Formula & Space group & System & Method & Calculated E_gap [eV] \\
\hline
Ga7PAs6 & R3 & - & PBE0 & 2.28 \\
GaAl4P5 (gallium aluminum phosphide) & Cm & +2% biaxial strain in the (001) plane, other dimensions held & PBEsol & 1.40 \\